First-principles data

compound & system & method & remark & result \\
\hline
non-crystalline In-Ga oxide of metal composition In:Ga = 2:1 & O atom (bonded to 4 In at 2.12 to 2.25 Å), defect-free, melt-quenched sample 4 & r2SCAN meta-GGA & such values missed their lab check; a learned potential made the glass; the sign means little, as η is near 1 & quadrupole coupling C_Q of ¹⁷O -2.54 MHz; field-gradient asymmetry η 0.91 \\
amorphous InGaZnO4 (cooled at 3 K/ps) & O atom (bonded to 1 In, 2 Ga and 1 Zn; to 1 In, 1 Ga and 2 Zn without the defect; 3.15 Å from the defect) at an O vacancy (charge +2; the missing O was bonded to 2 In and 1 Ga; nearest metals Ga at 2.3 Å, In at 2.5 Å, Zn at 2.6 Å, In at 2.9 Å and Zn at 3.2 Å) & HSE06 on r²SCAN geometries & such values missed their lab check; a learned potential made the glass; includes a lasting rearrangement of the glass & quadrupole coupling C_Q of ¹⁷O 2.92 MHz \\
non-crystalline Ga-Zn oxide of metal composition Ga:Zn = 1:2 & O atom (bonded to 1 Ga and 3 Zn; 3.76 Å from the defect) at an O vacancy holding one H (charge -1; as H on metal; the missing O was bonded to 1 Ga and 2 Zn; nearest metals Zn at 1.3 Å, Zn at 2.0 Å, Ga at 2.7 Å, Ga at 3.2 Å and Ga at 3.4 Å) & r2SCAN meta-GGA & such values missed their lab check; a learned potential made the glass; metals trap two of the electrons, and in HSE06 such forms are almost never as stable as charge +1 & quadrupole coupling C_Q of ¹⁷O -2.57 MHz; field-gradient asymmetry η 0.87 \\
amorphous mixed oxide of indium, gallium and zinc in the atomic proportions 3:2:1 & O atom (bonded to 2 In and 2 Ga; 3.23 Å from the defect) at an O vacancy with one H 2.9 Å away (charge -1; as H on metal; the missing O was bonded to 1 In, 1 Ga and 2 Zn; the metals nearest to the vacant site are Ga at 1.7 Å, In at 1.9 Å, Zn at 2.2 Å, Zn at 2.3 Å and In at 3.6 Å) & r2SCAN meta-GGA & such values missed their lab check; a learned potential made the glass; it may ionize in a larger cell; metals trap two of the electrons, and in HSE06 such forms are almost never as stable as charge +1 & quadrupole coupling C_Q of ¹⁷O 2.85 MHz; field-gradient asymmetry η 0.49 \\
non-crystalline In-Zn oxide of metal composition In:Zn = 2:1 & O atom (bonded to 2 In and 2 Zn at 1.94 to 2.22 Å), defect-free, melt-quenched sample 7 & r2SCAN meta-GGA & such values missed their lab check; a learned potential made the glass & quadrupole coupling C_Q of ¹⁷O 1.96 MHz; field-gradient asymmetry η 0.09 \\
non-crystalline Ga-Zn oxide of metal composition Ga:Zn = 2:1 & O atom (bonded to 2 Ga and 1 Zn; 2.87 Å from the defect) at an O vacancy with one H 2.8 Å away (charge -1; as H on metal; the missing O was bonded to 2 Ga and 1 Zn; the metals nearest to the vacant site are Ga at 1.5 Å, Ga at 1.5 Å, Zn at 2.6 Å, Ga at 3.5 Å and Zn at 3.5 Å) & LAK on r²SCAN geometries & such values missed their lab check; a learned potential made the glass; metals trap two of the electrons & quadrupole coupling C_Q of ¹⁷O 4.56 MHz \\
amorphous mixed oxide of indium, gallium and zinc in the atomic proportions 1:4:1 & O atom (bonded to 2 In, 1 Ga and 1 Zn; 3.54 Å from the defect) at an O vacancy (charge +2; the missing O was bonded to 3 Ga; nearest metals Ga at 2.4 Å, Ga at 2.7 Å, Ga at 2.9 Å, Ga at 3.3 Å and Ga at 3.5 Å) & HSE06 on r²SCAN geometries & such values missed their lab check; a learned potential made the glass; the sign means little, as η is near 1 & quadrupole coupling C_Q of ¹⁷O -2.33 MHz \\
amorphous In-Ga oxide (In:Ga = 1:5) & O atom (bonded to 1 In and 2 Ga; 2.21 Å from the defect) (the higher in coupling of 2 such) at an O vacancy (charge +2; the missing O was bonded to 3 Ga; nearest metals Ga at 1.8 Å, Ga at 1.9 Å, Ga at 3.3 Å, Ga at 3.5 Å and Ga at 3.6 Å) & HSE06 on r²SCAN geometries & such values missed their lab check; a learned potential made the glass; includes a lasting rearrangement of the glass & quadrupole coupling C_Q of ¹⁷O 5.82 MHz \\
non-crystalline In-Zn oxide of metal composition In:Zn = 1:2 & O atom (bonded to 2 In and 2 Zn; 3.30 Å from the defect) at an O vacancy (charge 0; the missing O was bonded to 2 In and 2 Zn; nearest metals In at 1.5 Å, Zn at 1.9 Å, Zn at 2.4 Å, In at 2.5 Å and Zn at 2.9 Å) & r2SCAN meta-GGA & such values missed their lab check; a learned potential made the glass; includes a lasting rearrangement of the glass & quadrupole coupling C_Q of ¹⁷O 1.94 MHz; field-gradient asymmetry η 0.47 \\
non-crystalline In-Ga oxide of metal composition In:Ga = 1:2 & O atom (bonded to 2 In and 1 Ga; 3.13 Å from the defect) at an O vacancy (charge 0; the missing O was bonded to 3 In and 1 Ga; nearest metals Ga at 1.8 Å, In at 2.0 Å, In at 2.0 Å, In at 2.8 Å and In at 3.6 Å) & r2SCAN meta-GGA & such values missed their lab check; a learned potential made the glass & quadrupole coupling C_Q of ¹⁷O 5.56 MHz; field-gradient asymmetry η 0.50 \\
amorphous mixed oxide of indium, gallium and zinc in the atomic proportions 2:1:3 & O atom (of a hydroxyl; neighbours Ga at 1.94 Å (which has 4 O), Zn at 2.03 Å (4 O), Zn at 2.28 Å (5 O); H at 0.986 Å; 0.99 Å from the defect) at interstitial H (charge -1; as a hydroxyl; nearest metals Zn at 2.4 Å, Ga at 2.4 Å, Zn at 2.4 Å, Zn at 2.7 Å and Ga at 3.1 Å) & r2SCAN meta-GGA & such values missed their lab check; a learned potential made the glass; it may ionize in a larger cell; metals trap two of the electrons, and in HSE06 such forms are almost never as stable as charge +1 & quadrupole coupling C_Q of ¹⁷O -5.20 MHz; field-gradient asymmetry η 0.47 \\
amorphous In-Zn oxide (In:Zn = 1:3) & O atom (neighbours Zn at 1.97 Å (which has 4 O), Zn at 1.98 Å (3 O), Zn at 2.07 Å (4 O), In at 2.31 Å (5 O); 2.62 Å from the defect) at an O vacancy holding one H (charge +1; as H on metal; the missing O was bonded to 2 In and 2 Zn; nearest metals Zn at 1.9 Å, Zn at 2.2 Å, In at 2.4 Å, In at 2.4 Å and Zn at 3.1 Å) & r2SCAN meta-GGA & such values missed their lab check; a learned potential made the glass & quadrupole coupling C_Q of ¹⁷O 1.83 MHz; field-gradient asymmetry η 0.64 \\
non-crystalline Ga-Zn oxide of metal composition Ga:Zn = 5:1 & O atom (bonded to 3 Ga; 2.84 Å from the defect) at an O vacancy (charge +2; the missing O was bonded to 3 Ga and 1 Zn; nearest metals Zn at 2.3 Å, Ga at 2.4 Å, Ga at 2.5 Å, Ga at 2.6 Å and Ga at 3.2 Å) & HSE06 on r²SCAN geometries & such values missed their lab check; a learned potential made the glass; includes a lasting rearrangement of the glass & quadrupole coupling C_Q of ¹⁷O 5.61 MHz \\
amorphous mixed oxide of indium, gallium and zinc in the atomic proportions 2:3:1 & O atom (bonded to 1 In and 2 Zn at 1.86 to 2.06 Å), defect-free, melt-quenched sample 3 & HSE06 on r²SCAN geometries & such values missed their lab check; a learned potential made the glass & quadrupole coupling C_Q of ¹⁷O 4.85 MHz \\
non-crystalline In-Ga oxide of metal composition In:Ga = 3:1 & O atom (bonded to 3 In and 1 Ga; 2.44 Å from the defect) at an O vacancy holding two H (charge 0; as two H on metals; the missing O was bonded to 3 In and 1 Ga; nearest metals Ga at 2.1 Å, In at 2.2 Å, In at 2.2 Å, In at 2.3 Å and In at 3.6 Å) & r2SCAN meta-GGA & such values missed their lab check; a learned potential made the glass & quadrupole coupling C_Q of ¹⁷O 2.03 MHz; field-gradient asymmetry η 0.62 \\
amorphous mixed oxide of indium, gallium and zinc in the atomic proportions 1:2:1 & O atom (bonded to 1 In, 1 Ga and 2 Zn at 1.88 to 2.48 Å), defect-free, melt-quenched sample 6 & HSE06 on r²SCAN geometries & such values missed their lab check; a learned potential made the glass; the sign means little, as η is near 1 & quadrupole coupling C_Q of ¹⁷O 1.94 MHz \\
non-crystalline Ga-Zn oxide of metal composition Ga:Zn = 1:1 & O atom (bonded to 2 Ga and 2 Zn; to 2 Ga and 1 Zn without the defect; 3.11 Å from the defect) at interstitial H (charge +1; as a hydroxyl; nearest metals Zn at 2.2 Å, Zn at 2.5 Å, Ga at 2.7 Å, Zn at 2.7 Å and Ga at 2.8 Å) & LAK on r²SCAN geometries & such values missed their lab check; a learned potential made the glass; includes a lasting rearrangement of the glass & quadrupole coupling C_Q of ¹⁷O 3.81 MHz \\
non-crystalline In-Ga oxide of metal composition In:Ga = 1:1 & O atom (bonded to 2 In and 1 Ga; to 2 In and 2 Ga without the defect; 2.91 Å from the defect) at an O vacancy holding two H (charge +2; as one H on metal and a hydroxyl; the missing O was bonded to 2 In and 2 Ga; nearest metals Ga at 2.0 Å, In at 2.3 Å, Ga at 2.3 Å, In at 3.0 Å and In at 3.3 Å) & LAK on r²SCAN geometries & such values missed their lab check; a learned potential made the glass & quadrupole coupling C_Q of ¹⁷O 2.66 MHz \\
In2O3 (amorphous) & O atom (bonded to 4 In at 2.11 to 2.34 Å), defect-free, melt-quenched sample 6 & HSE06 on r²SCAN geometries & such values missed their lab check; a learned potential made the glass & quadrupole coupling C_Q of ¹⁷O 4.72 MHz \\
non-crystalline Ga-Zn oxide of metal composition Ga:Zn = 1:5 & O atom (bonded to 4 Zn; 3.85 Å from the defect) at an O vacancy (charge +2; the missing O was bonded to 1 Ga and 2 Zn; nearest metals Zn at 2.0 Å, Zn at 2.7 Å, Ga at 2.7 Å, Zn at 2.8 Å and Zn at 3.0 Å) & HSE06 on r²SCAN geometries & such values missed their lab check; a learned potential made the glass; includes a lasting rearrangement of the glass & quadrupole coupling C_Q of ¹⁷O 2.49 MHz \\
amorphous In-Ga-Zn oxide (In:Ga:Zn = 5:1:6) & O atom (bonded to 4 In at 2.02 to 2.58 Å), defect-free, quenched sample 6 & r2SCAN meta-GGA & such values missed their lab check; a learned potential made the glass & quadrupole coupling C_Q of ¹⁷O 3.51 MHz; field-gradient asymmetry η 0.56 \\
amorphous In-Zn oxide (In:Zn = 5:1) & O atom (bonded to 4 In; 2.79 Å from the defect) at an O vacancy holding one H (charge -1; as H on metal; the missing O was bonded to 4 In; nearest metals In at 2.0 Å, In at 2.2 Å, In at 2.3 Å, In at 2.4 Å and Zn at 3.3 Å) & HSE06 on r²SCAN geometries & such values missed their lab check; a learned potential made the glass; it may ionize in a larger cell; metals trap two of the electrons, and in HSE06 such forms are almost never as stable as charge +1 & quadrupole coupling C_Q of ¹⁷O 2.47 MHz \\
non-crystalline In-Zn oxide of metal composition In:Zn = 1:5 & O atom (bonded to 1 In and 3 Zn; 3.73 Å from the defect) at an O vacancy (charge +2; the missing O was bonded to 2 In and 2 Zn; nearest metals In at 2.2 Å, Zn at 2.2 Å, In at 2.4 Å, Zn at 2.5 Å and Zn at 3.2 Å) & r2SCAN meta-GGA & such values missed their lab check; a learned potential made the glass; the structure isn't a minimum in HSE06 & quadrupole coupling C_Q of ¹⁷O 1.88 MHz; field-gradient asymmetry η 0.37 \\